Q: What does r²SCAN give for LaLuAl₂O₆ (P3̄m1, #164)?
A: The ΔH_f is -3.45 eV atom⁻¹.

Task: estimate the revTPSS result for Sn₃Ge₂C (Imm2, #44) (remark: doubtful: it includes the strain energy of another functional's geometry).
Answer: ΔH_f 0.33 eV atom⁻¹

Task: estimate the PBE+U result for PbNi₂TlF₉ (C2/c, #15).
Answer: ΔH_f -2.33 eV atom⁻¹

Q: What does r²SCAN give for Mg₂ZrSiO₆ (R3, #146) (remark: doubtful: it includes the strain energy of another functional's geometry)?
A: The ΔH_f is -3.17 eV atom⁻¹.

Task: estimate the r²SCAN result for Ba₂ZrRuO₆ (P4/mmm, #123) (remark: doubtful: it includes the strain energy of another functional's geometry).
Answer: ΔH_f -2.84 eV atom⁻¹

Task: estimate the r²SCAN result for InAl₅N₅As (P3m1, #156).
Answer: ΔH_f -1.00 eV atom⁻¹

Q: What does PBE+D3(BJ) give for LiOH (Cmcm)?
A: The ΔH_f is -1.55 eV atom⁻¹.
Experimentally, LiOH (P4/nmm) has a formation enthalpy of -115.84 kcal/mol (298.15 K).

Q: What does PBE give for SmScFe4Si4 (Pma2)?
A: The ΔH_f is -0.57 eV atom⁻¹.

Q: What does PBEsol give for Mo₄AlSe₈ (F4̄3m, #216)?
A: The ΔH_f is -0.66 eV atom⁻¹.

Q: What does PBE give for Nb2CN (Cmmm) (Cmmm order) (remark: doubtful: it includes the strain energy of another functional's geometry)?
A: The ΔH_f is -0.82 eV atom⁻¹.

Task: estimate the r²SCAN result for Ta₃VS₁₀ (Amm2, #38).
Answer: ΔH_f -0.71 eV atom⁻¹

Q: What does PBE+D3(BJ) give for Sc₂Bi₂Se₃ (R3̄m, #166)?
A: The ΔH_f is -0.55 eV atom⁻¹.